r2SCAN gives an O atom (bonded to 1 Ga and 3 Zn; 2.97 Å from the defect) at interstitial H (charge -1; as H on metal; nearest metals Zn at 1.7 Å, In at 1.9 Å, Zn at 2.6 Å, Ga at 2.8 Å and Ga at 3.0 Å) in amorphous InGaZnO4 (cooled at 270 K/ps) (remark: not checked against measurements; a learned potential made the glass; usually not the lowest form at this charge; without the cell's charged background, about 0.2 eV higher per unit of positive charge; with the core hole its sign may differ) an initial-state O 1s binding-energy shift (relative to its element's mean in the defect-free film) of -0.19 eV and an initial-state O 1s binding-energy shift (relative to the same atom without the defect) of -0.13 eV.